the SiGe$_5$C$_6$ (10$\bar{1}$0) surface (P31m) (9.5 Å thick) was studied in hybrid DFT (HSE06), where its electron affinity equals 4.01 eV.
Within PBEsol+D3, the Cd$_5$S$_4$Se (100) surface (Imm2) (8.3 Å thick) is found to have an electron affinity of 4.41 eV.
Within PW91, the (100) surface of SrHBr (P4/nmm) (12.5 Å film) is found to have an electron affinity of 1.62 eV.
The (100) surface of rutile SnO2 (P42/mnm) (7.2 Å film) was studied in PBE+D3, where its electron affinity equals 6.85 eV. In experiments on SnO2 (rutile, P42/mnm), the electron affinity is 4.5 eV (approximate, from conduction band minimum versus vacuum).